DFT results

Within HSE06, N on O's site next to a vacancy of In in bixbyite In2O3 (Ia-3) (charge +1, spin 1/2, on the In site with 6 O at a mean 2.19 Å, about C1 symmetry, nucleus: In with 6 O at 2.12 to 2.30 Å, 3.04 Å from the atom with the most spin) (remark: this charge is never the stable one) is found to have a quadrupolar coupling constant CQ of ¹¹⁵In of 189 MHz, a η of 0.51, a net spin within the atom's Voronoi cell of 0.008 electrons, a s-orbital spin population in the atom's PAW sphere of 0.004 electrons, a local p-channel spin population (PAW-sphere projection) of 0.004 electrons and a d contribution to the site's PAW-sphere spin magnetisation of 0.002 electrons.